First-principles data

LuNiSn₄ (space group Cmmm) (r2SCAN cell and atomic positions, with b > c > a) was studied in LAK, where its mean Fermi velocity v_F equals 7.71 ×10⁵ m/s.
Within B2GP-PLYP-D3(BJ)//ωB97X-D3(BJ), the gas-phase ion-pair formation e⁻ + CF3CH=CF2 → CF3CHCF⁺ (rearranged) + F⁻ + e⁻ (parent molecule: 1,1,3,3,3-pentafluoropropene) (remark: not checked against measurements) is found to have a thermochemical reaction threshold ΔE(0 K) of 8.98 eV.
The reaction Hf* + 4 F* + HCOOH(g) → Hf vacancy + HfF3(HCOO)(g) + HF(g) at a top Hf atom (originally bonded to already come out onto the surface, 6.3 Å from its site, and has 6 F) on fluorinated monoclinic HfO₂(-111) surface at a F coverage of 18.3 nm⁻² (restructured surface, 1.31 nm² supercell) was studied in ωB97M-V//r2SCAN+rVV10 (remark: r2SCAN+rVV10 missed its lab check on which materials etch; the surface has many rebuilt forms, and lower ones may exist; the surface is metastable, as it has a lower form), where its overall energy of reaction per atom etched equals 3.10 eV.
The A-type step on the (111) surface of silver (space group Fm-3m) (unreconstructed, monatomic step, from vicinal (557), terrace width 14.1 Å) was studied in RPBE on rescaled PBEsol geometries (remark: the same calculation in r2SCAN+rVV10 missed its lab check; not converged with the slab's thickness or the k-mesh), where its E_step per period along the step equals 141 meV and its ledge energy per unit length equals 47.5 meV/Å.
Within RPBE//rev-vdW-DF2, scission of surface-bound CH₂C(O)CHC(C)O into surface-bound CH₂C(CH)O and CCO on Ru(10-11) (remark: not checked against measurements) is found to have a ΔE_rxn (species adsorbed separately) of -0.39 eV.
Within hybrid DFT (HSE06), the Ag_Al defect in InAl₃P₄ (space group P-43m) (ordered alloy, elemental reference states for all atomic chemical potentials) (remark: not checked against measurements) is found to have a formation energy with the Fermi level at midgap of 3.22 eV, a defect charge state q (E_F at midgap) of -1 e, a formation energy in the +1 charge state with the Fermi level at the valence band maximum of 3.50 eV, a formation energy in the 0 charge state with the Fermi level at the valence band maximum of 3.65 eV, a formation energy in the -1 charge state with the Fermi level at the valence band maximum of 4.42 eV and a formation energy in the -2 charge state with the Fermi level at the valence band maximum of 5.64 eV.
the breaking of the Ge-O bond in a cluster model of SiGe, GeH₂(SiH₃)-OH, by aqueous H₂O₂ along a pathway that preserves the latter's O-O bond (3 additional explicit water molecules, 1 M etchant, associative mechanism) was studied in LC-ωPBE-D3(BJ)/SMD//B3LYP-D4 (remark: this method missed its lab check), where its ΔG_RC relative to isolated reactants (T = 25 °C) equals 22.1 kJ/mol, its relative Gibbs free energy of TS1 (Ge-O bond forming and 2 H transfers, 25 °C, separated reactants set to zero) equals 90.8 kJ/mol, its relative Gibbs energy of the intermediate adduct (25 °C, separated reactants taken as zero) equals 90.6 kJ/mol, its free energy of the second transition state (Ge–O bond breaking and 2 hydrogen transfers) with respect to the isolated reactants at 25 °C equals 93.1 kJ/mol and its G(product complex) − G(separated reactants) at 25 °C equals 23.2 kJ/mol.
Within r2SCAN+rVV10//rev-vdW-DF2, SiIN(CH₃)₂* → SiN(CH₃)₂* + I* on the Si-terminated NbSi₂(10-12) surface (remark: the same calculation in rev-vdW-DF2 missed its lab check) is found to have an activation barrier relative to the adsorbed reactant of 0.54 eV.